First-principles data

- orthorhombic antipolar ZrO2 (space group No. 61, Pbca) containing lutetium on 6.25% and niobium on 6.25% of its cation sites, unstressed, disorder represented by a single Zr28Lu2Nb2O64 quasirandom cell: r²SCAN+rVV10 CN_eff(Lu) 6.9, mean bond length at Lu sites 2.233 angstrom, CN_eff(Zr) 6.8, mean bond length at Zr sites 2.148 angstrom, CN_eff(Nb) 6.7, mean bond length at Nb sites 2.053 angstrom